- H2O adsorbed on CH2CHCHCH2-precovered Mo(110) with 1.8 CH2CHCHCH2 per nm², simulation cell of 1.12 nm² in the surface plane: rev-vdW-DF2 (remark: the layer has a lower arrangement that the search missed) nearest surface Mo distance from adsorbate O 2.35 Å, r_max(O–H), adsorbate-internal bonds 0.99 Å